* TiCrN2 in P3m1: PET-OMat-S (machine-learned potential) VRH shear modulus G 47.64 GPa, isotropic Young's modulus in the Voigt–Reuss–Hill (VRH) scheme 131.4 GPa, elastic stiffness coefficient c11 278.5 GPa, elastic stiffness coefficient c12 164.9 GPa, elastic stiffness coefficient c13 146.4 GPa, elastic stiffness coefficient c33 199.5 GPa
* S in P3121: DFT (PBE) VRH shear modulus G 3.70 GPa, isotropic Young's modulus in the Voigt–Reuss–Hill (VRH) scheme 9.25 GPa, elastic stiffness coefficient c11 1.70 GPa, elastic stiffness coefficient c12 0.60 GPa, elastic stiffness coefficient c13 1.03 GPa; vs experiment: S (Fddd): Young's modulus = 19.5 GPa; S (amorphous, glassy): shear modulus = 2.1 GPa (273 K)
* Sn₂ZrN₄ in Pm: PET-MAD-S 1.6 (machine-learned potential) VRH shear modulus G 25.36 GPa, isotropic Young's modulus in the Voigt–Reuss–Hill (VRH) scheme 70.13 GPa
* TaNbV3Mn in R3m: MACE-MPA-0 (machine-learned potential) VRH shear modulus G 86.65 GPa, isotropic Young's modulus in the Voigt–Reuss–Hill (VRH) scheme 229.4 GPa, elastic stiffness coefficient c11 322.0 GPa, elastic stiffness coefficient c12 145.2 GPa, elastic stiffness coefficient c13 167.3 GPa, elastic stiffness coefficient c33 357.9 GPa